Calculated properties

| Formula | Space group | Functional | Result |
|---|---|---|---|
| intermetallic Zr$_3$Ta$_2$Ga$_3$ | #193 | r2SCAN meta-GGA | unscreened plasma energy of free electrons 2.60 eV; least unscreened plasma energy over polarisations 2.29 eV; lowest plasmon 17.61 eV; sunlight absorbed by an opaque piece 46 %; daylight through a 10 nm film 20 %; width of hyperbolic range 0.00 eV |
| PdPtSi (palladium platinum silicide) | #189 | r2SCAN meta-GGA | unscreened plasma energy of free electrons 3.86 eV; least unscreened plasma energy over polarisations 3.65 eV; lowest plasmon 16.76 eV; plasmonic quality −ε1/ε2 at 633 nm 0.24; sunlight absorbed by an opaque piece 45 %; daylight through a 10 nm film 26 % |